{"compound": "β-silicon nitride", "system": "Mg dopant on a Si site (MgSi), charge -1, Cs symmetry, atom: the defect's Mg, with 4 N as neighbours", "method": "DFT-r2SCAN", "on-site force constant (stiffest axis, with all other atoms held) [eV/Å²]": 22.6, "on-site force constant (middle axis, with all other atoms held) [eV/Å²]": 18.9, "on-site force constant (softest axis, with all other atoms held) [eV/Å²]": 13.0}
{"compound": "alpha-Al2O3", "space_group": "R-3c", "system": "Ca on Al's site next to interstitial H, charge +2, C1 symmetry, atom: the defect's H, with 1 O as neighbours", "method": "DFT-r2SCAN", "on-site force constant (stiffest axis, with all other atoms held) [eV/Å²]": 38.5, "on-site force constant (middle axis, with all other atoms held) [eV/Å²]": 5.47, "on-site force constant (softest axis, with all other atoms held) [eV/Å²]": 1.92, "harmonic zero-point energy with H less that with D [meV]": 91}